Simulation summary

HSE06 gives H substituting for O in ZnAl2O4 spinel (space group Fd-3m) (1 in 16) (remark: doubtful: it includes the strain energy of another functional's geometry) a substitution energy of 7.68 eV. SevenNet-l3i5 (machine-learned potential) predicts that Sc3Se (space group Cmcm) has a bulk modulus of 64 GPa. vdW-DF-cx predicts that Rb substituting for Cs in Cs2MoCl4Br2 (space group I4/mmm) (1 in 8) has a calculated widest gap near the Fermi level of 0.967 eV and a calculated gap between filled and empty levels of 0.000 eV. LDA gives Hf4S(001) surface (space group P2/c) (film 5.7 angstroms in thickness) (remark: doubtful: it includes the strain energy of another functional's geometry) a surface energy of 2.02 J/m². LDA predicts that the (11-20) surface of Mg5Zn (space group P-6m2) (6.3 Å film) has a density of states within about 0.2 eV of the Fermi level of 0.423 states/eV per atom. BLYP predicts that In4GaAlN3As3 (space group Cm) (remark: doubtful: it includes the strain energy of another functional's geometry) has an energy of mixing from Ga5AlN3As3 and In5AlN3As3 in the P31m structure of -35.59 meV/atom. r2SCAN predicts that Y5SnS4 (space group I4/m) has a volume of 23.0 Å³ per atom. PBEsol gives the point defect Os_{Fe} in ScFeSi (space group P4/nmm) (on 1 of 8 sublattice sites) a substitution energy of 0.34 eV. PBEsol predicts that the point defect V_{Y}^0 in La2YPt2 (space group P4/mbm) (30 atoms/cell) has a density of states within about 0.4 eV of the Fermi level of 0.887 states/eV per atom. LDA+U predicts that a sheet of CoTeMoO6 (space group P21212) (2 layers) (remark: not the ground state) has a largest spin moment on one atom of 2.630 μB. AM05 predicts that LaNi9In2(100) surface (space group P4/mbm) (film 8.2 angstroms in thickness) has a net magnetic moment of 0.15 μB per atom. EAM (force field) gives TiNi5 (space group Cmmm) (remark: without LO-TO splitting) a highest zone-center phonon frequency of 342 cm⁻¹. r²SCAN-L gives NiHfAs2(100) surface (space group P4/nmm) (film 9.5 angstroms in thickness) a work function of 4.42 eV. PET-OMat-S (machine-learned potential) predicts that the point defect N_{i}^0 in Fe4CoPd2Ni (space group P4/mmm) (pure-element reservoirs, 32-atom supercell) has a formation energy of -0.35 eV. PBEsol gives SrIn5 (space group P6/mmm) a density of states within about 0.2 eV of the Fermi level of 0.485 states/eV per atom. r2SCAN predicts that Cd substituting for Na in CsNa2As (space group Pmmn) (1 in 16) has a lattice constant a of 5.070 Å, a lattice constant c of 7.670 Å, a mean distance from the doped site to its 6 nearest neighbours of 3.022 Å and a change in volume per atom of -0.252 %.